First-principles data

Within r2SCAN, rhombohedral Fe<sub>9</sub>ZrSc<sub>2</sub> [R-3m, #166] is found to have a Sc local moment of -0.65 Bohr magnetons and a Zr local moment of -0.71 Bohr magnetons. Within r2SCAN, LaNpN2Te [Cmcm] is found to have a Np local moment of 1.95 Bohr magnetons, a N local moment of -0.16 Bohr magnetons and a Te local moment of -0.04 Bohr magnetons.